First-principles data

We ran r2SCAN on r2SCAN+rVV10 geometries on a surface N atom (bonded to 2 Si, and to Ti of the adsorbate; 0.3 Å below the adsorbate-free surface's top heavy atom; N-Si 1.70 to 1.75 Å, N-adsorbate Ti 2.13 Å; one of 2 alike) beside reacted Ti(NMe2)4 (split into C6H18N3Ti (on N and Si) and C2H6N (on Si)) on adsorbate-free β-Si3N4(0001) (surface coverage 0.67 nm⁻²) (remark: the surface is metastable, as it has a lower form; other products may be lower) and found that its Bader charge on N in the ground state is -2.08 e and its net Bader charge of the core-ionized nitrogen atom, core-hole charge included is -1.62 e.